Al4In2NSb5 (space group P3m1), at 6 gigapascals by DFT (PBEsol) -> volumetric strain -9.277 %
ordered Cd0.25Zn0.75S0.5Se0.5 (space group P3m1), at 2 gigapascals by DFT (PBE) -> volumetric strain -3.219 %
NbSbTe4 (space group P-6m2), at 2 gigapascals by PBE+D3(BJ) -> volumetric strain -5.522 %
ordered AlAs0.5Sb0.5 (space group P4/mmm), at 4 gigapascals by r2SCAN meta-GGA -> volumetric strain -4.700 %
vanadium(III) nitride (VN) (space group P4/nmm), at 4 gigapascals by DFT (PBE) -> volumetric strain -1.323 %
WTaSe2Te2 (space group P3m1), at 2 GPa by rev-vdW-DF2 -> volumetric strain -4.184 %
CGeHfSn (space group R3m), at 1 gigapascals by DFT (PBEsol) -> volumetric strain -1.066 %
CsPt2Se3 (space group R-3m), at 6 gigapascals by DFT (PBE) -> volumetric strain -15.80 %
scheelite-type potassium tetraoxotechnetate(VII) (space group I4_1/a), at 6 gigapascals by DFT (PBE) -> volumetric strain -17.20 %
HfO6SnSr2 (space group P4/m), at 4 gigapascals by DFT (PBEsol) -> volumetric strain -2.356 %
Na2O4PbSn (space group P-6m2), at 10 gigapascals by DFT (PBE) -> volumetric strain -11.42 %
W2Se3Te (space group P3m1), at 4 GPa by rev-vdW-DF2 -> volumetric strain -6.748 %
Al2LaLuO6 (space group I-42m), at 12 gigapascals by DFT (PBE) -> volumetric strain -5.419 %
HfO4Sn (space group R-3m), at 20 gigapascals by DFT (PBEsol) -> volumetric strain -6.939 %
moschelite (dimercury diiodide) (space group I4/mmm), at 1 gigapascals by r2SCAN+D3(BJ) -> volumetric strain -5.306 %
ClPW (space group P-6m2), at 2 gigapascals by PBE+D3(BJ) -> volumetric strain -2.841 %